Computed values

Calculations on a-In-W-O (In:W = 5:1) containing an H_i defect (average over O sites having 3 In–O bonds) with r2SCAN meta-GGA (remark: a learned potential made the glass; not checked against measurements) yield a site energy relative to the O-site mean in charge state +1 of -0.31 eV. Calculations on a-In-W-O (In:W = 14:1) containing an H_i defect (average over O sites having 1 In–O bonds) with r2SCAN meta-GGA (remark: a learned potential made the glass; not checked against measurements) yield a site energy relative to the O-site mean in charge state +1 of -0.02 eV.